When monoclinic Sr₃La₂N₄ [C2/m] is calculated with DFT (r2SCAN), the La 5d orbital occupancy per atom is 1.9, the mean energy of the filled lanthanum 5d states measured from the Fermi level is -2.20 eV, the La 4f orbital occupancy per atom is 0.2, the mean energy of the filled lanthanum 4f states measured from the Fermi level is -1.15 eV, the N 2p orbital occupancy per atom is 4.3 and the mean energy of the filled nitrogen 2p states measured from the Fermi level is -1.10 eV.
When cubic Fe₂IrSi [F4̄3m] is calculated with DFT (r2SCAN), the Fe 3d orbital occupancy per atom is 6.8, the mean energy of the filled iron 3d states measured from the Fermi level is -2.79 eV, the Ir 5d orbital occupancy per atom is 8.2, the mean energy of the filled iridium 5d states measured from the Fermi level is -4.08 eV, the Si 3p orbital occupancy per atom is 3.1 and the mean energy of the filled silicon 3p states measured from the Fermi level is -5.29 eV.
When tetragonal CaCo₂Zn₉ [I4₁/amd] is calculated with DFT (r2SCAN), the Co 3d orbital occupancy per atom is 8.1, the mean energy of the filled cobalt 3d states measured from the Fermi level is -1.99 eV, the Zn 3d orbital occupancy per atom is 10 and the mean energy of the filled zinc 3d states measured from the Fermi level is -7.57 eV.
When ScHfCoCu [F-43m] is calculated with DFT (r2SCAN), the Sc 3d orbital occupancy per atom is 1.9, the mean energy of the filled scandium 3d states measured from the Fermi level is -2.05 eV, the Hf 5d orbital occupancy per atom is 3.2, the mean energy of the filled hafnium 5d states measured from the Fermi level is -2.21 eV, the Co 3d orbital occupancy per atom is 7.8 and the mean energy of the filled cobalt 3d states measured from the Fermi level is -2.12 eV.
When monoclinic C₁₄H₉BrN₂ [P2₁] is calculated with r2SCAN+rVV10, the C 2p orbital occupancy per atom is 2.8, the occupied C 2p band center relative to the valence band maximum is -4.81 eV, the H 1s orbital occupancy per atom is 0.7, the occupied H 1s band center relative to the valence band maximum is -5.72 eV, the N 2p orbital occupancy per atom is 3.5 and the occupied N 2p band center relative to the valence band maximum is -3.68 eV.
When monoclinic C₈H₁₆CuIN₄S₂ [C2/c] is calculated with r2SCAN+rVV10, the N 2p orbital occupancy per atom is 3.3, the occupied N 2p band center relative to the valence band maximum is -5.82 eV, the H 1s orbital occupancy per atom is 0.6, the occupied H 1s band center relative to the valence band maximum is -6.30 eV, the Cu 3d orbital occupancy per atom is 9.8 and the occupied Cu 3d band center relative to the valence band maximum is -1.00 eV.
When tetragonal Zr₁₂AgAl₃ [P4/mmm] is calculated with DFT (r2SCAN), the Zr 4d orbital occupancy per atom is 3.1, the mean energy of the filled zirconium 4d states measured from the Fermi level is -1.46 eV, the Ag 4d orbital occupancy per atom is 9.7, the mean energy of the filled silver 4d states measured from the Fermi level is -4.96 eV, the Al 3p orbital occupancy per atom is 2.4 and the mean energy of the filled aluminum 3p states measured from the Fermi level is -2.22 eV.
We ran DFT (r2SCAN) on Hf2Be2Tl [Cmmm] and found that its Hf 5d orbital occupancy per atom is 2.9, its mean energy of the filled hafnium 5d states measured from the Fermi level is -1.81 eV, its Tl 6s orbital occupancy per atom is 1.1, its mean energy of the filled thallium 6s states measured from the Fermi level is -7.36 eV, its Tl 6p orbital occupancy per atom is 2.2 and its mean energy of the filled thallium 6p states measured from the Fermi level is -2.63 eV.
When rhombohedral BaAl₂As₂O₇ [R32] is calculated with DFT (r2SCAN), the Ba 5p orbital occupancy per atom is 5.9, the occupied Ba 5p band center relative to the valence band maximum is -10.87 eV, the Al 3p orbital occupancy per atom is 0.7, the occupied Al 3p band center relative to the valence band maximum is -3.50 eV, the As 4s orbital occupancy per atom is 1.3 and the occupied As 4s band center relative to the valence band maximum is -6.46 eV.
We ran DFT (r2SCAN) on ScNiRuIn [F-43m] and found that its In 5s orbital occupancy per atom is 1.1, its mean energy of the filled indium 5s states measured from the Fermi level is -6.66 eV, its In 5p orbital occupancy per atom is 2.4 and its mean energy of the filled indium 5p states measured from the Fermi level is -3.27 eV.
When triclinic C₂₀H₁₄F₄I₂N₄O₂ [P1̄] is calculated with r2SCAN+rVV10, the N 2p orbital occupancy per atom is 3.6, the occupied N 2p band center relative to the valence band maximum is -4.52 eV, the I 5p orbital occupancy per atom is 4.8, the occupied I 5p band center relative to the valence band maximum is -1.63 eV, the F 2p orbital occupancy per atom is 5.2 and the occupied F 2p band center relative to the valence band maximum is -6.28 eV.
When triclinic C₉H₁₁N₃S₂ [P1̄] is calculated with r2SCAN+rVV10, the S 3p orbital occupancy per atom is 4.0 and the occupied S 3p band center relative to the valence band maximum is -2.12 eV.
We ran DFT (r2SCAN) on K3B5O8(OH)2 [Fdd2] and found that its K 3p orbital occupancy per atom is 6.0, its occupied K 3p band center relative to the valence band maximum is -11.09 eV, its H 1s orbital occupancy per atom is 0.4, its occupied H 1s band center relative to the valence band maximum is -6.50 eV, its B 2p orbital occupancy per atom is 1.1 and its occupied B 2p band center relative to the valence band maximum is -4.57 eV.
We ran DFT (r2SCAN) on rhombohedral Sr₆Ga₅N [R3̄c] and found that its Ga 4s orbital occupancy per atom is 1.3, its mean energy of the filled gallium 4s states measured from the Fermi level is -5.72 eV, its Ga 4p orbital occupancy per atom is 2.7, its mean energy of the filled gallium 4p states measured from the Fermi level is -1.99 eV, its N 2p orbital occupancy per atom is 4.8 and its mean energy of the filled nitrogen 2p states measured from the Fermi level is -2.13 eV.
We ran r2SCAN+rVV10 on triclinic ordered GeSe₀.₇₅S₀.₂₅ [P1̄] and found that its Ge 4s orbital occupancy per atom is 1.8, its occupied Ge 4s band center relative to the valence band maximum is -6.89 eV, its Ge 4p orbital occupancy per atom is 2.0, its Se 4p orbital occupancy per atom is 4.3, its occupied Se 4p band center relative to the valence band maximum is -3.16 eV and its S 3p orbital occupancy per atom is 4.4.
We ran DFT (r2SCAN) on tetragonal Cu₅ZnIn₂ [P4/mmm] and found that its In 5p orbital occupancy per atom is 3.1 and its mean energy of the filled indium 5p states measured from the Fermi level is -3.78 eV.